Calculated properties

At the GW (G₀W₀@r²SCAN) level, KSrNb2O6F (Immm) shows a computed least direct gap of 4.78 eV, a quasiparticle weight at valence top of 0.75, a quasiparticle weight at conduction bottom of 0.80, a computed band gap with spin-orbit coupling of 3.92 eV and a computed least direct gap with spin-orbit coupling of 4.76 eV.